First-principles data

When an N atom (in C8H26HfN4; bonded to H, 2 C and Hf; donating an H bond to O) of reacted Hf(NMe2)4 (turned into C8H26HfN4 (with H2 from the slab, on O)) on hydroxylated monoclinic ZrO2(001), with 7.5 bridging OH per nm² (coverage 0.93 per nm²) is calculated with r2SCAN on r2SCAN+rVV10 geometries (remark: other products may be lower), the Bader charge of N (ground state) is -1.25 e, the Bader charge of N (with the core hole, counting its charge) is -1.24 e and the adsorbate's gain of Bader electrons with the core hole (which overstates the charge transfer) is 0.14. When the V_Ga–S_O pair in β-gallium sesquioxide (mean bond lengths 1.84 Å to the 4 O neighbours of the Ga site and 1.87 Å to the 3 Ga neighbours of the O site, net magnetization 0 μB at charge +1 and 1 μB at charge 0) is calculated with HISS (remark: one charge is never the lowest (negative U); the same atoms are lower as another defect; it has rearranged away from the named sites; this method missed its lab check), the transition level above valence band (+1/0) is 4.46 eV and the transition level below conduction band (+1/0) is 0.93 eV. We ran HISS on complex of one oxygen vacancy and 2 hydrogen atoms near the a-HfO2/a-Al2O3 interface (in the amorphous Al2O3, 0.1 Å away from interface 1) (remark: one site in one model; one charge is only metastable; the passivant doesn't stay bonded at the defect; the defect moves or rebonds away from this site; a nearby site is lower; a lower state of another sort isn't counted; its depth differs with its charge; the same calculation in HSE06 missed its lab check) and found that its transition level above valence band of amorphous HfO2 (+4/+3) is 6.62 eV. When a shorted capacitor of wurtzite AlN (0001) between Pt(111) electrodes (8 cation planes thick, fcc Pt strained to fit the film, abrupt single-domain model, with 1/3 N added for each outermost cation at its top interface, at the bottom electrode) is calculated with TASK on r2SCAN+rVV10 geometries (remark: the same calculation in r2SCAN+rVV10 missed its lab check; an electrode reconstructed; includes any change in the interface's bonding), the change in the electron barrier on polarization switching (pointing away from the electrode minus toward it) is -0.05 eV. We ran optB86b-vdW on a BP–MoSSe bilayer in AbA Ac stacking, with BP on the S face of MoSSe (Se-Mo-S from the bottom) (site order bottom to top, uppercase = anion, coherently strained layers) (remark: not checked against measurements) and found that its electrostatic potential step (vacuum above minus below) is -578.4 mV. When a Ga atom (bonded to 5 O; 3.43 Å from the defect) at interstitial H (charge +1; as a hydroxyl; nearest metals Ga at 2.2 Å, Ga at 2.4 Å, Ga at 2.6 Å, Ga at 3.1 Å and Zn at 3.3 Å) in amorphous gallium-zinc oxide (2:1 Ga:Zn) is calculated with r2SCAN (remark: such values missed their lab check; a learned potential made the glass), the quadrupole coupling C_Q of ⁷¹Ga is -8.6 MHz and the field-gradient asymmetry η is 0.37. When the gas-phase protolysis Co(acac)2 + HN(CH3)2 → Co(N(CH3)2)(acac) + Hacac (Hacac: acetylacetone (enol), acac: acetylacetonate) is calculated with collision-limit rate theory on PW6B95-D3(BJ)//ωB97X-D3(BJ) (remark: the same calculation in ωB97M-V missed its lab check on rates; no saddle was found, and the real rate may be far lower), the log10 of an upper bound on the rate constant in cm³ molecule⁻¹ s⁻¹ (100 °C, high-pressure limit) is -29.0, the log10 of an upper bound on the rate constant in cm³ molecule⁻¹ s⁻¹ (200 °C, high-pressure limit) is -24.5, the log10 of an upper bound on the rate constant in cm³ molecule⁻¹ s⁻¹ (300 °C, high-pressure limit) is -21.6 and the log10 of an upper bound on the rate constant in cm³ molecule⁻¹ s⁻¹ (400 °C, high-pressure limit) is -19.5. We ran ωB97M-V/SMD//B3LYP-D4 on the aqueous SiF3-OSiH3 + F⁻ reaction (Si–O cleavage, SiO2 cluster model) (2 additional explicit H₂O, etchant at 1 mol L⁻¹, associative reaction path) (remark: this method missed its lab check) and found that its Gibbs energy barrier at 25 °C (largest rise from the reactants or any minimum reached first) is 48.9 kJ/mol and its log10 of the Eyring rate per bond in s⁻¹ (25 °C, 1 mol/L of etchant) is 4.2. We ran r2SCAN+rVV10 with HSE06 band edges on Y_Ge in Ge4SeS3 (P-1, no. 2) (ordered alloy, Wyckoff position 2i, coordinated by 3 S at an average distance of 2.44 Å) (remark: a further charge may be stable; this method missed its lab check) and found that its highest stable charge is 1 e and its lowest stable charge is 0.00 e. When gaseous Mo(OH)4 (name: tetrahydroxomolybdenum) is calculated with binary-encounter-Bethe (BEB) theory on G0W0 levels//ωB97X-D3(BJ) (remark: not checked against measurements), the total electron-impact ionization cross section at 50 eV is 12.3 Å², the total electron-impact ionization cross section at 70 eV is 13.5 Å², the total electron-impact ionization cross section at 100 eV is 13.7 Å², the total electron-impact ionization cross section at 200 eV is 11.6 Å², the total electron-impact ionization cross section at 500 eV is 7.15 Å² and the total electron-impact ionization cross section at 1000 eV is 4.43 Å². We ran r2SCAN on a Ge dangling bond, two Ge and one Si backbonds, near the SiO2/Si0.25Ge0.75(001) interface with relaxed Si0.25Ge0.75 (0.5 Å into the Si0.25Ge0.75 from interface 2, total charge 0, reaction: Ge• + HF → Ge-F + H) (remark: one path at one site in one model; not checked against measurements) and found that its energy of the initial state relative to the neutral dangling bond alone and HF in the gas is -0.27 eV, its energy of the final state relative to the neutral dangling bond alone and HF in the gas is 1.16 eV and its reaction energy from separated reactants to separated products is 1.22 eV. When a Ga atom (bonded to 4 O; 3.95 Å from the defect) at an O vacancy (charge +2; the missing O was bonded to 1 Ga and 2 Zn; nearest metals Zn at 2.2 Å, Ga at 2.7 Å, Zn at 2.8 Å, Zn at 3.0 Å and Ga at 3.5 Å) in a-InGaZnO4 obtained at a quenching rate of 3 K ps⁻¹ is calculated with r2SCAN (remark: such values missed their lab check; a learned potential made the glass; includes a lasting rearrangement of the glass), the quadrupole coupling C_Q of ⁷¹Ga is 14.6 MHz and the field-gradient asymmetry η is 0.05. When gaseous Ge(allyl)Me3 (name: (allyl)trimethylgermane) is calculated with binary-encounter-Bethe (BEB) theory on G0W0 levels//ωB97X-D3(BJ) (remark: not checked against measurements), the electron-impact ionization rate coefficient (Maxwellian electrons, kT = 2 eV) is 5.8e-16 m³/s, the electron-impact ionization rate coefficient (Maxwellian electrons, kT = 3 eV) is 4.6e-15 m³/s, the electron-impact ionization rate coefficient (Maxwellian electrons, kT = 5 eV) is 3e-14 m³/s and the electron-impact ionization rate coefficient (Maxwellian electrons, kT = 10 eV) is 1.6e-13 m³/s. We ran r2SCAN+rVV10 on the etch step HCl(g) → Cl (on 1 Zn) + H (on 1 S), with the surface's Zn-S parted (HCl splitting its H-Cl bond, starting over Zn and S) on bare zinc-blende ZnS(110) (lateral cell size: 1.22 nm²) (remark: its k-points omit Γ, so the gap may be too wide) and found that its highest occupied level of the slab (before the step, relative to vacuum) is -6.51 eV and its lowest unoccupied level of the slab (before the step, relative to vacuum) is -2.91 eV. We ran B2GP-PLYP-D3(BJ)//ωB97X-D3(BJ) on gaseous SbH(iPr)2 (name: hydridodiisopropylantimony) (remark: not checked against measurements; the ion is at best metastable) and found that its adiabatic electron affinity is -0.69 eV and its anion vertical detachment energy is 0.33 eV. We ran r2SCAN on Si on C's site at the 30° Shockley partial in C (Fd-3m) (Burgers vector 1/6⟨112⟩, line along ⟨110⟩, glide plane (111), core structure: glide set, with its core atoms paired along the line, one defect per 10.1 Å of line) and found that its distance from Si to its nearest atom (at the core, charge 0) is 1.70 Å, its Löwdin charge of Si (at the core, charge 0) is 1.22 e, its distance of its best site from the core's centre (charge 0) is 1.8 Å and its excess Voronoi volume of its best site in the clean core (charge 0) is 8.4 %.